First-principles data

## Si2N2O in Cmc21, C on N's site next to a vacancy of N, charge -1, spin 1/2, about C1 symmetry, nucleus: N with 3 Si at 1.69 to 1.74 Å, 1.72 Å from the atom with the most spin
HSE06 hybrid DFT results
isotropic ¹⁴N hyperfine coupling a: 16.0 MHz
axial ¹⁴N hyperfine coupling b (A∥ = a + 2b): 1.70 MHz
quadrupole coupling eQVzz/h of ¹⁴N: -1.92 MHz
field-gradient asymmetry η: 0.35
net spin on the atom (in its Voronoi cell): 0.034 electrons
net s spin on the atom (in its PAW sphere): 0.005 electrons

## beta-silicon nitride, antisite Si on the N sublattice neighboring a N vacancy, charge -1, spin 1/2, on the N site with 3 Si at a mean 1.74 Å and the N site with 3 Si at a mean 1.74 Å, about C1 symmetry, nucleus: N with 3 Si at 1.71 to 1.77 Å, 4.65 Å from the atom with the most spin
r2SCAN on HSE06 geometries results
remark: this charge is never the stable one; in a test radical the isotropic part was over 25% off the all-electron value
isotropic ¹⁴N hyperfine coupling a: 11.4 MHz
axial ¹⁴N hyperfine coupling b (A∥ = a + 2b): 2.19 MHz

## wurtzite gallium nitride in P6₃mc, substitutional B on the Ga site neighboring a N self-interstitial, charge +2, spin 1/2, about Cs symmetry, nucleus: N with 1 B at 1.47 Å and 3 Ga at 1.98 to 2.12 Å, 2.41 Å from the atom with the most spin
DD-PBE0 on HSE06 geometries results
isotropic ¹⁴N hyperfine coupling a: 6.34 MHz
axial ¹⁴N hyperfine coupling b (A∥ = a + 2b): 1.42 MHz
quadrupole coupling eQVzz/h of ¹⁴N: -1.20 MHz
net spin on the atom (in its Voronoi cell): 0.025 electrons

## monoclinic IGZO (InGaZnO₄) in P2/m, substitutional N on the O site neighboring antisite Zn on the Ga sublattice, Ga and Zn ordered in rows, charge +1, spin 1/2, on the O site with 2 Ga and 2 Zn at a mean 1.99 Å, about Cs symmetry, nucleus: N with 1 O at 1.35 Å, 1 Ga at 1.88 Å and 2 Zn at 2.18 to 2.20 Å, part of the defect and with the most spin
HSE06 hybrid DFT results
remark: this charge is never the stable one
isotropic ¹⁴N hyperfine coupling a: 21.2 MHz
axial ¹⁴N hyperfine coupling b (A∥ = a + 2b): 28.8 MHz
quadrupole coupling eQVzz/h of ¹⁴N: -5.03 MHz
field-gradient asymmetry η: 0.78
net spin on the atom (in its Voronoi cell): 0.538 electrons
net s spin on the atom (in its PAW sphere): 0.014 electrons

## alpha-alumina, substitutional N on the O site neighboring substitutional N on the O site, charge +2, spin 1, about C1 symmetry, nucleus: N with 1 N at 1.28 Å and 3 Al at 2.01 to 2.12 Å, part of the defect, 1.28 Å from the atom with the most spin
DD-PBE0 on HSE06 geometries results
isotropic ¹⁴N hyperfine coupling a: 10.3 MHz
axial ¹⁴N hyperfine coupling b (A∥ = a + 2b): -11.2 MHz
quadrupole coupling eQVzz/h of ¹⁴N: -1.68 MHz
net spin on the atom (in its Voronoi cell): 0.802 electrons

## wurtzite AlN in P63mc, C on N's site, charge +1, spin 1, about C1 symmetry, nucleus: N with 4 Al at 1.87 to 1.91 Å, 3.09 Å from the atom with the most spin, mean of 3 alike
HSE06 hybrid DFT results
isotropic ¹⁴N hyperfine coupling a: 2.10 MHz
axial ¹⁴N hyperfine coupling b (A∥ = a + 2b): 1.90 MHz
quadrupole coupling eQVzz/h of ¹⁴N: 0.45 MHz
field-gradient asymmetry η: 0.54
net spin on the atom (in its Voronoi cell): 0.064 electrons
net s spin on the atom (in its PAW sphere): 0.002 electrons

## 4H-silicon carbide, N in an interstitial position neighboring O in an interstitial position, 4H polytype, charge +2, spin 1/2, about Cs symmetry, nucleus: N with 2 C at 1.39 to 1.43 Å and 1 Si at 1.68 Å, part of the defect and with the most spin
HSE06 hybrid DFT results
isotropic ¹⁴N hyperfine coupling a: 19.0 MHz
axial ¹⁴N hyperfine coupling b (A∥ = a + 2b): 20.9 MHz
quadrupole coupling eQVzz/h of ¹⁴N: 2.61 MHz
field-gradient asymmetry η: 0.25
net spin on the atom (in its Voronoi cell): 0.353 electrons
net s spin on the atom (in its PAW sphere): 0.011 electrons

## c-boron nitride, N vacancy, charge 0, spin 1/2, about D2d symmetry, nucleus: N with 4 B at 1.56 Å, 3.89 Å from the atom with the most spin, mean of 8 alike
HSE06 hybrid DFT results
isotropic ¹⁴N hyperfine coupling a: 0.94 MHz
axial ¹⁴N hyperfine coupling b (A∥ = a + 2b): 0.16 MHz
quadrupole coupling eQVzz/h of ¹⁴N: -0.02 MHz
net spin on the atom (in its Voronoi cell): 0.002 electrons
net p spin on the atom (in its PAW sphere): 0.001 electrons

## c-silicon, substitutional Sb impurity neighboring N in an interstitial position, charge +1, spin 1/2, about Cs symmetry, nucleus: N with 3 Si at 1.73 to 1.77 Å, part of the defect, 1.73 Å from the atom with the most spin
r2SCAN on HSE06 geometries results
remark: sensitive to the k-mesh; rough, as it's sensitive to the k-mesh; in a test radical the isotropic part was over 25% off the all-electron value
isotropic ¹⁴N hyperfine coupling a: 6.29 MHz
axial ¹⁴N hyperfine coupling b (A∥ = a + 2b): 0.93 MHz

## beta-gallium oxide in C2/m, substitutional N on the O site neighboring a Ga vacancy, charge -1, spin 1/2, on the Ga site with 4 O at a mean 1.84 Å and the O site with 3 Ga at a mean 1.87 Å, about C1 symmetry, nucleus: N with 1 O at 1.34 Å and 2 Ga at 1.93 to 2.12 Å, part of the defect and with the most spin
HSE06 hybrid DFT results
remark: this charge is never the stable one
isotropic ¹⁴N hyperfine coupling a: 31.2 MHz
axial ¹⁴N hyperfine coupling b (A∥ = a + 2b): 34.5 MHz
quadrupole coupling eQVzz/h of ¹⁴N: -4.58 MHz
field-gradient asymmetry η: 0.87
net spin on the atom (in its Voronoi cell): 0.665 electrons
net s spin on the atom (in its PAW sphere): 0.019 electrons